First-principles data

crystal & case & method & remark & result \\
\hline
methylated amorphous SiO2 (a model of SiOCH), with 2.8 Si-CH3 and 1.4 OH per nm² & reaction [C4H9O3P]H* + RuO4 → [C4H9O3P]ORuO2(OH)* at a full inhibitor layer of butylphosphonic acid (bound by BuPO3H2 + OH* → PC4H10O3* + H2O; 0.7 per nm²), 1.45 nm² cell, gas at 10 Pa & transition-state theory on HSE06-D3(BJ)//r2SCAN+rVV10 & not checked against measurements; one patch of a glass that a learned potential made; the slab may have a lower form; with estimated vibrations & log10 of the net rate per site in s⁻¹, ignoring competing reactions (150 °C) -5.2; log10 of the net rate per site in s⁻¹, ignoring competing reactions (250 °C) -4.0; log10 of the net rate per site in s⁻¹, ignoring competing reactions (350 °C) -3.2 \\
a free-standing (010) film of 6 cation layers cut from monoclinic (P21/c) Hf0.5Zr0.5O2 & Hf and Zr in alternate planes, at -1.5% biaxial strain, bare & r2SCAN+rVV10 & not checked against measurements & spacing between cation layers 1 and 2 (counted from the face with the higher vacuum level) 2.428 Å; spacing between cation layers 2 and 3 (counted from the face with the higher vacuum level) 2.687 Å; spacing between cation layers 3 and 4 (counted from the face with the higher vacuum level) 2.616 Å; spacing between cation layers 4 and 5 (counted from the face with the higher vacuum level) 2.683 Å; spacing between cation layers 5 and 6 (counted from the face with the higher vacuum level) 2.431 Å \\